DFT results

Task: estimate the ωB97M-V//r²SCAN+rVV10 result for the reaction Si(nPr)Cl3 → Si(nPr)Cl2* + Cl* (Si(nPr)Cl3 = trichloro(propyl)silane) on a-HfO₂ (6.7 OH/nm²) (simulation cell cross-section 1.19 nm²) (remark: not checked against measurements; one patch of a glass that a learned potential made; other bonds change too).
Answer: reaction energy from the separated reactants to the adsorbed products -1.85 eV